Simulation summary

Within optB88-vdW//rev-vdW-DF2, dissociation of adsorbed CH3O into CH3* and O* on Al-terminated ZrAl3(110) (D0₂₃ structure) (remark: the same calculation in rev-vdW-DF2 missed its lab check) is found to have an E_a from the adsorbed reactant of 1.27 eV.